First-principles data

hybrid DFT (HSE06) run on PdTe2 (P-3m1), Co substituting for Pd, 1 in 9 finished: average DOS within approximately ±0.4 eV of the Fermi level = 0.361 states/eV per atom
DFT (PBEsol) run on Zr-Ti-Mo-Cu compound ZrTiMoCu (F4̄3m, #216) finished: average DOS within approximately ±0.4 eV of the Fermi level = 0.772 states/eV per atom
DFT (r2SCAN) run on barium scandium titanium oxide Ba₂ScTiO₆ (Fm3̄m, #225) finished: average DOS within approximately ±0.4 eV of the Fermi level = 0.535 states/eV per atom, spin polarization around the Fermi energy = -55.84 %, maximum local spin moment = 0.181 Bohr magnetons
DFT (r2SCAN) run on Pt2In3 (P-3m1) finished: average DOS within approximately ±0.4 eV of the Fermi level = 0.232 states/eV per atom
AM05 run on lanthanum iridium rhodium silicide La₂Ir₃RhSi₄ (P4̄m2, #115) finished: average DOS within approximately ±0.4 eV of the Fermi level = 0.437 states/eV per atom
DFT (r2SCAN) run on L12 Ir₃V, Hf_V center, sublattice concentration 1/8 finished: average DOS within approximately ±0.4 eV of the Fermi level = 0.544 states/eV per atom
SG4 run on YRh2Sn (P4/mmm), neutral Sn vacancy, 32-atom cell finished: average DOS within approximately ±0.4 eV of the Fermi level = 0.443 states/eV per atom
hybrid DFT (HSE06) run on La-Ir-Cu compound La₂Ir₂Cu (C2/m, #12), Cu_Ir⁰ center, 30 atoms per supercell finished: average DOS within approximately ±0.4 eV of the Fermi level = 0.481 states/eV per atom
DFT (PBEsol) run on barium scandium tantalum oxide Ba₃Sc₂TaO₉ (P3̄m1, #164) finished: average DOS within approximately ±0.4 eV of the Fermi level = 0.555 states/eV per atom
r2SCAN+D3(BJ) run on tantalum tungsten sulfide TaWS₄ (P6̄m2, #187), V_S⁰ center (next to 3 Ta), 24 atoms per supercell finished: average DOS within approximately ±0.4 eV of the Fermi level = 0.201 states/eV per atom
r2SCAN+SOC run on Ag-Cu-Al compound Ag₂Cu₅Al₅ (P3m1, #156), Ga_Al center (site 4 of 5), 20% Ga doping finished: average DOS within approximately ±0.4 eV of the Fermi level = 0.286 states/eV per atom
hybrid DFT (HSE06) run on SnTiS₂Se₂ (Cm, #8) (remark: doubtful: the average over energy may be far from the value at the Fermi level itself, and can even change the other way) finished: average DOS within approximately ±0.4 eV of the Fermi level = 0.067 states/eV per atom
DFT (r2SCAN) run on zirconium titanium silicide ZrTi₃Si₂ (Fmm2, #42) finished: average DOS within approximately ±0.4 eV of the Fermi level = 0.572 states/eV per atom, ΔH_mix relative to Zr₂Si (I4/mcm) and Ti₂Si (I4/mcm) = 38.08 meV/atom
hybrid DFT (HSE06) run on Mg-Ir-Rh-Sn compound Mg₃Ir₂RhSn₃ (P6̄2m, #189), V_Ir⁰ center, 27 atoms per supercell finished: average DOS within approximately ±0.4 eV of the Fermi level = 0.358 states/eV per atom
r2SCAN+rVV10 run on Bi2Te3-type indium sesquitelluride (R3̄m, #166) finished: average DOS within approximately ±0.4 eV of the Fermi level = 0.290 states/eV per atom
rVV10 run on W₃TaS₄Se₄ (Cm, #8) finished: average DOS within approximately ±0.4 eV of the Fermi level = 0.300 states/eV per atom